First-principles data

r²SCAN+rVV10 run on α-cristobalite SiO2(101) surface with 4.9 single silanol groups per nm², band of the Hf-O stretch of OH bonded to Hf (mixed with the bend of OH bonded to Hf; the 2nd highest in wavenumber of 3 such; one mode per cell) at the reacting site after the step O-HfCl(OH)2* + H2O → O-Hf(OH)3* + HCl (earlier: HfCl4 binds at O-H and loses Cl as HCl, then H2O replaces the grafted group's Cl with OH, releasing HCl (twice)), cell covering 1.6 square nanometres (remark: the product may have lower forms) finished: average length of the stretching bonds = 1.988 Å, Cartesian interatomic force constant along the bond = 17.1 eV/Å², share of the assigned vibration in the band = 54 %